Compound; Space group; Case; Method; Average volume per atom [Å3/atom]
MnFe; Cmmm; -; MEAM (force field); 12.1
Hf3ZrC2; Pm; uniaxially strained by -1% along [010]; DFT (r2SCAN); 16.4
LiCu2InTiSe4; P-42m; -; hybrid DFT (HSE06); 26.0
IrCu2Ni; I4/mmm; -; DFT (PBEsol); 11.9
In3NP2; P3m1; (0001)-plane biaxial strain: +0.8%; DFT (PBEsol); 22.1
W3Se2Te4; P3m1; uniaxially strained by +1.6% along [1-100]; rev-vdW-DF2; 24.8
Ir3Co4Rh; P4mm; P = 4.5 GPa; DFT (r2SCAN); 12.4
InGa3Al4Sb8; R3m; -; DFT (PBEsol); 29.7